Computed values

SiSn (Pm-3m, no. 221)
functional: r²SCAN+rVV10
formation energy per atom: 0.62 eV atom⁻¹

B2NP (P3m1)
functional: r2SCAN
formation energy per atom: -0.32 eV atom⁻¹

AlCaLaO6Ti (F-43m, no. 216)
functional: PBEsol
formation energy per atom: -3.34 eV atom⁻¹

AlGa3Sb4 (P-43m, no. 215)
functional: PET-MAD-S 1.6 (machine-learned potential)
formation energy per atom: -0.24 eV atom⁻¹

GaO3Ti (Pm-3m, no. 221)
functional: MACE-MPA-0 (machine-learned potential)
formation energy per atom: -2.06 eV atom⁻¹

BiClCu2 (R3m, no. 160)
functional: PBE
formation energy per atom: -0.04 eV atom⁻¹

B4In2N3Sb3 (P3m1, no. 156)
functional: rVV10
formation energy per atom: 0.44 eV atom⁻¹

BeGeS3 (R3m, no. 160)
functional: PBE+D3(BJ)
formation energy per atom: -0.55 eV atom⁻¹

In2NP (P4/mmm, no. 123)
functional: PBE
formation energy per atom: 0.44 eV atom⁻¹

cubic perovskite AlBiO3
functional: r2SCAN
formation energy per atom: -2.19 eV atom⁻¹

RuNi7Si4 (P-3m1)
functional: revPBE
formation energy per atom: -0.46 eV atom⁻¹

InKRh (F-43m, no. 216)
functional: PBE
formation energy per atom: 0.36 eV atom⁻¹

TiNbCN (P4/mmm)
functional: r2SCAN
formation energy per atom: -1.23 eV atom⁻¹

cubic PbHfO3 (Pm-3m), started as Pmmm
functional: PBE
formation energy per atom: -2.47 eV atom⁻¹

PdPt3S3Te (Pm, no. 6)
functional: r2SCAN
formation energy per atom: -0.42 eV atom⁻¹

Al2AsN (Pmn21, no. 31)
functional: LDA
formation energy per atom: -0.85 eV atom⁻¹

Ge3Si7Sn2 (Cm, no. 8)
functional: PBEsol
formation energy per atom: 0.10 eV atom⁻¹

Sn3Ge3Pb4 (Imm2)
functional: PBE
formation energy per atom: 0.18 eV atom⁻¹

Cu2PbSe5Sn (P3m1, no. 156)
functional: LDA
formation energy per atom: -0.20 eV atom⁻¹

CoNiP2Si2 (R3m, no. 160)
functional: MACE-MPA-0 (machine-learned potential)
formation energy per atom: -0.29 eV atom⁻¹

AlN5Sc4 (R-3m, no. 166)
functional: PET-MAD-S 1.6 (machine-learned potential)
formation energy per atom: -2.04 eV atom⁻¹

GaMn (P213, no. 198)
functional: r²SCAN+rVV10
remark: doubtful: it includes the strain energy of another functional's geometry
formation energy per atom: -0.15 eV atom⁻¹

BaO6PbSn2 (Amm2, no. 38)
functional: PBE
formation energy per atom: -1.76 eV atom⁻¹

Si2GeSb4 (P21/m)
functional: PBE
formation energy per atom: 0.34 eV atom⁻¹